Calculated properties

Within r2SCAN+rVV10, orthorhombic GaInS3 (Cmc21) is found to have a maximum eigenvalue of the hole effective-mass tensor of 2.56 m0, an energy separation between the highest and second-highest valence bands at the VBM k-point of 0.51 eV, a minimum interband spacing to the next-higher band over near-edge electron states of 0.52 eV, a smallest separation ΔE_min to the next band for near-edge hole states of 0.02 eV, an energy separation between the CBM and the opposite-spin conduction band edge of 0.00 eV and a splitting between the spin-up and spin-down valence band maxima of 0.00 eV. rhombohedral H6SiSr (R-3m) was studied in rev-vdW-DF2, where its V/N equals 9.7 A^3/atom.